First-principles data

[DFT-HSE06] monoclinic hafnium(IV) oxide, Pd_Hf, charge -3, spin 1/2, about C1 symmetry, nucleus: Hf with 7 O at 1.95 to 2.29 Å, 3.67 Å from the atom with the most spin (remark: hardly checked against measurements for such a metal; the isotropic part lacks core polarization): ¹⁷⁷Hf A-tensor eigenvalue of smallest magnitude = 3.73 MHz, intermediate-magnitude principal value of the ¹⁷⁷Hf hyperfine tensor = 4.53 MHz, hafnium-177 hyperfine interaction tensor eigenvalue farthest from zero = 5.13 MHz